According to ωB97M-V//ωB97X-D3(BJ), the gas-phase dissociation MgCp(NHtBu) → MgCp + NHtBu (remark: not checked against measurements) has a bond cleavage energy at 0 K of 3.40 eV.